Calculated properties

Q: What does transition-state theory on rev-vdW-DF2//r2SCAN+rVV10 give for the reaction O-H* + AlMe2(OiPr) → O-AlMe(OiPr)* + CH4 (AlMe2(OiPr) = isopropoxodimethylaluminium) at a full inhibitor layer of bis(dimethylamino)dimethylsilane (bound by SiMe2(NMe2)2 + H* → SiC4H12N* + C2H7N; 2.1 per nm²), less one molecule per cell, on non-crystalline SiO<sub>2</sub> with 4.1 surface OH groups per square nanometer (1.45 nm² surface unit cell, gas-phase pressure of 10 Pa) (remark: not checked against measurements; one patch of a glass that a learned potential made; the reference layer relaxed to a lower form; the slab has a lower form; with estimated vibrations)?
A: The log10 of the rate constant of the reaction from the adsorbed state in s⁻¹ (250 °C) is 0.3.